DFT results

r²SCAN on HSE06 geometries predicts that Ru substituting for Hf in monoclinic HfO2 (charge +2, spin 1, about C1 symmetry, nucleus: Ru with 7 O at 1.85 to 2.13 Å, part of the defect and with the most spin) (remark: transition-metal guests' couplings missed their lab check; the orbital term is left out, and may be large) has an isotropic ¹⁰¹Ru hyperfine coupling a of 57.5 MHz and an axial ¹⁰¹Ru hyperfine coupling b (A∥ = a + 2b) of -7.99 MHz.